Calculated properties

compound & case & method & remark & result \\
\hline
SiH4* → SiH3* + H* on CoSi(100) (Co/Si-terminated) with 1.3 nm⁻² of preadsorbed N,N'-diisopropylacetamidinate & 1.56 nm² cell, iPr-amd: N,N'-diisopropylacetamidinate & r2SCAN+rVV10//rev-vdW-DF2 & the same calculation in rev-vdW-DF2 missed its lab check on clean surfaces' barriers; the saddle has no imaginary mode on a rigid slab; the saddle is mainly another motion than the bond's breaking; the slab's lower magnetic state isn't used & reverse reaction barrier with respect to separately adsorbed products 0.64 eV; transition-state energy referenced to the vapour-phase reactant -1.28 eV \\
dissociation of adsorbed SiH3Cl into adsorbed SiH2Cl and H on PF3-precovered Ni/Si-terminated NiSi(111) (2.6 PF3/nm²) & in-plane cell area 1.16 nm² & r2SCAN+rVV10//rev-vdW-DF2 & the same calculation in rev-vdW-DF2 missed its lab check on clean surfaces' barriers & reverse reaction barrier with respect to separately adsorbed products 2.11 eV; transition-state energy referenced to the vapour-phase reactant 0.06 eV \\
reaction Si3H8* → SiH3SiH2* + SiH3* on Si-terminated PtSi(011) (axes b < a < c) precovered with 5.1 F per nm² & in-plane cell area 1.58 nm² & optB88-vdW//rev-vdW-DF2 & the same calculation in rev-vdW-DF2 missed its lab check on clean surfaces' barriers; the barrier may be too high, as the path starts above the reactants' lowest state; the surface itself rearranges; the layer rearranges into a higher form than its reference, and a lower one may exist & reverse reaction barrier with respect to separately adsorbed products 3.63 eV; transition-state energy referenced to the vapour-phase reactant 2.68 eV \\
CH3OH* + O* → CH3O* + OH* on Mo(110) (10.7 O/nm² precoverage) & in-plane cell area 1.12 nm² & RPBE//rev-vdW-DF2 & the layer rearranges into a lower form than its reference; the layer has a lower arrangement that the search missed; the layer rearranges into a higher form than its reference, and a lower one may exist & reverse reaction barrier with respect to separately adsorbed products 1.39 eV \\